## PtNiGe2 (100) (space group Pmn2_1, orthorhombic), 5.4 Å thin film
WC results
mean density of states in a window of roughly ±0.2 eV centred on EF: 0.541 states/eV per atom

## Ga3Ge2 (space group R-3m, rhombohedral)
RPBE results
mean density of states in a window of roughly ±0.4 eV centred on EF: 0.431 states/eV per atom

## 2H-CuAlO2 (space group P63/mmc), (11-20) surface, 7.1 Å film
WC results
remark: doubtful: it includes the strain energy of another functional's geometry
surface energy: 1.75 J m⁻²

## L12 Fe3Pt (space group Pm-3m), (111) surface, 6.4 Å film
PBE results
magnetic moment: 2.25 μB per atom

## In2AlN3 (space group Cm, monoclinic), neutral N vacancy (site 4 of 6), 24-atom supercell
PBE+D3 results
remark: doubtful
total magnetic moment per cell: 0.025 μB
maximum local spin moment: 0.002 μB

## LaSi2TaO8 (space group I-4m2, tetragonal)
r2SCAN results
average volume per atom: 11.8 Å³/atom

## ordered W1.5Mo0.5AlN3 (space group Cm, monoclinic)
optB88-vdW results
remark: doubtful: it includes the strain energy of another functional's geometry
energy relative to the composition-weighted average of WMoN2 and WAlN2 in their Cm forms: -35.48 meV per atom

## BaLaCuBO5 (space group P4bm, tetragonal), In-for-Cu substitution, sublattice concentration 1/4
PET-OMAD-S (machine-learned potential) results
energy of substitution: -1.24 eV

## alpha-molybdenum digermanide
LDA results
remark: doubtful: it includes the strain energy of another functional's geometry
formation energy: -0.19 eV atom⁻¹

## ZnSiN2 (zinc silicon nitride) (space group P3m1, trigonal)
revPBE results
theoretical largest spacing between adjacent energy levels near the Fermi level: 0.637 eV
theoretical electronic gap between occupied and empty levels: 0.637 eV

## NiCu (100) (space group C2/m, monoclinic), 8.1 Å thin film
PBEsol results
surface energy: 1.99 J m⁻²

## ScCu2AlO4 (space group C2/m, monoclinic), neutral antisite Sc on the Al sublattice, 32-atom supercell
PBEsol results
avg. 1NN radial relaxation around the defect (+ outward, − inward): 0.151 Å
maximum host-atom displacement: 0.168 Å